First-principles data

1. MgCdSe2 [R3m, rhombohedral], -1.2% [0001] uniaxial strain: SevenNet-0 (machine-learned potential) total energy per atom referenced to zero strain 0.711 meV atom⁻¹, tension-positive uniaxial stress -0.648 GPa